Computed values

| crystal | system | functional | remark | thermochemical onset at 0 K [eV] |
|---|---|---|---|---|
| the gas-phase dissociative ionization e⁻ + ZrCp2 → ZrCp⁺ + Cp + 2 e⁻ | - | ωB97M-V//ωB97X-D3(BJ) | not checked against measurements | 10.27 |
| the gas-phase ion-pair formation e⁻ + ZnEt(NHtBu) → Zn(NHtBu)⁻ + C2H5⁺ + e⁻ | - | r2SCAN-D4//ωB97X-D3(BJ) | not checked against measurements | 9.81 |
| gas-phase dissociative ionization e⁻ + c-C4F6 → C4F5 (SMILES F[C]1C(F)=C(F)C1(F)F) + F⁺ + 2 e⁻ | parent molecule: hexafluorocyclobutene | PBE0-D3(BJ)//ωB97X-D3(BJ) | - | 22.22 |
| gas-phase dissociative ionization e⁻ + SnEt2Cl2 → SnEtCl2 + C2H5⁺ + 2 e⁻ | - | B2GP-PLYP-D3(BJ)//ωB97X-D3(BJ) | not checked against measurements | 10.75 |
| gas-phase dissociative attachment (e + SiH2(NCO) → NCO⁻ + SiH2) | - | ωB97M-V//ωB97X-D3(BJ) | not checked against measurements | 0.39 |
| gas-phase dissociative ionization e⁻ + Fe(iPr-amd) → Fe + iPr-amd⁺ (rearranged) + 2 e⁻ | iPr-amd: N,N'-diisopropylacetamidinato | B2GP-PLYP-D3(BJ)//ωB97X-D3(BJ) | not checked against measurements; a ground state's spin is unsure | 8.28 |
| gas-phase ion-pair formation e⁻ + HfCp2Br → HfCp2⁺ + Br⁻ + e⁻ | - | r2SCAN-D4//ωB97X-D3(BJ) | not checked against measurements | 6.86 |
| gas-phase dissociative attachment (e + RuF(OH) → OH⁻ + RuF) | - | ωB97M-V//ωB97X-D3(BJ) | not checked against measurements | 2.23 |
| electron-attachment-induced fragmentation of vapor-phase WOCl2 into WCl2⁻ and neutral O | - | B2GP-PLYP-D3(BJ)//ωB97X-D3(BJ) | not checked against measurements; a ground state's spin is unsure | 5.87 |
| electron-induced dipolar dissociation of gaseous CF3CHO into F⁻ and CF2CHO⁺ | parent molecule: trifluoroacetaldehyde | CCSD(T)//ωB97X-D3(BJ) | not checked against measurements | 10.69 |
| gas-phase dissociative attachment (e + Sr(OH)2 → OH⁻ + Sr(OH)) | - | r2SCAN-D4//ωB97X-D3(BJ) | not checked against measurements | 2.74 |
| gas-phase dissociative electron attachment e⁻ + SiMe2(SiMe3) → SiMe(SiMe3) + CH3⁻ | - | B2GP-PLYP-D3(BJ)//ωB97X-D3(BJ) | not checked against measurements | 2.98 |
| the gas-phase dissociative electron attachment e⁻ + HfH(NMe2) → HfH + NMe2⁻ | - | r2SCAN-D4//ωB97X-D3(BJ) | not checked against measurements; the spin-orbit correction may lower a closed shell slightly too much | 3.60 |
| gas-phase ion-pair formation e⁻ + NiF(dmamp) → Ni(dmamp)⁺ + F⁻ + e⁻ | dmamp: 1-dimethylamino-2-methyl-2-propoxo | PBE0-D3(BJ)//ωB97X-D3(BJ) | not checked against measurements | 8.26 |
| the gas-phase dissociative electron attachment e⁻ + WCl5(NHMe2) → WCl4(NHMe2)⁻ + Cl | - | PBE0-D3(BJ)//ωB97X-D3(BJ) | not checked against measurements | 0.77 |
| gas-phase ion-pair formation e⁻ + TiCp(NMe2) → TiCp⁺ + NMe2⁻ + e⁻ | - | r2SCAN-D4//ωB97X-D3(BJ) | not checked against measurements | 8.73 |
| gas-phase dissociative ionization e⁻ + MeNO2 → CH2NO2 + H⁺ + 2 e⁻ | parent molecule: nitromethane | CCSD(T)//ωB97X-D3(BJ) | - | 17.90 |
| gas-phase dissociative electron attachment e⁻ + n-Si4H10 → SiH3SiHSiH2SiH3⁻ + H | parent molecule: tetrasilane | CCSD(T)//ωB97X-D3(BJ) | not checked against measurements | 1.36 |
| gas-phase ion-pair formation e⁻ + AgCl(CNMe) → AgCl⁻ + CNMe⁺ + e⁻ | CNMe: methyl isocyanide | r2SCAN-D4//ωB97X-D3(BJ) | not checked against measurements | 11.27 |
| the gas-phase dissociative electron attachment e⁻ + GeMe(OH) → Ge(OH) + CH3⁻ | - | ωB97M-V//ωB97X-D3(BJ) | not checked against measurements | 2.73 |
| the gas-phase dissociative ionization e⁻ + Mo(NtBu)(NMe2)2 → Mo(NMe2)2⁺ + NtBu + 2 e⁻ | - | r2SCAN-D4//ωB97X-D3(BJ) | not checked against measurements; a ground state's spin is unsure | 10.13 |
| gas-phase electron-impact dissociative ionization FCO + e⁻ → F⁺ + CO + 2e⁻ | - | CCSD(T)//ωB97X-D3(BJ) | not checked against measurements | 18.73 |
| the gas-phase ion-pair formation e⁻ + WCl5(OiPr) → WCl5⁻ + OiPr⁺ (rearranged) + e⁻ | - | ωB97M-V//ωB97X-D3(BJ) | not checked against measurements; far from the other functionals | 4.72 |
| gas-phase dissociative electron attachment e⁻ + CuCl(vtms) → Cu(vtms) + Cl⁻ | vtms: vinyltrimethylsilane | r2SCAN-D4//ωB97X-D3(BJ) | not checked against measurements | 1.72 |